{"compound": "AuTa2", "space_group": "P4_2/mnm", "system": "(001) slab, terminated by a half-occupied layer of Ta over Ta6Au5", "method": "r2SCAN meta-GGA", "surface formation energy [J/m2]": 2.4}
{"compound": "AgB2S4O16", "space_group": "P-1", "system": "(110) slab, terminated by O over a half-occupied layer of O, S (out of SO), O (out of SO), a half-occupied layer of O, O, B, S, O and O", "method": "r2SCAN meta-GGA", "surface formation energy [J/m2]": 0.3}